[r2SCAN] Cu3Al4 (R3m), (11-20) surface, 6.8 Å thin film (remark: doubtful): N(E) within ~0.2 eV of E_F = 0.426 states/eV per atom
[r2SCAN] BaPdSiGe2 (I4mm), Sn-on-Ge substitution (SnGe), substitution level 1/10: cell parameter a = 4.567 Å, unit cell dimension c = 10.27 Å, avg. dopant–NN distance (4 neighbors) = 2.721 Å, ΔV/V (per-atom volumes) = 1.663 %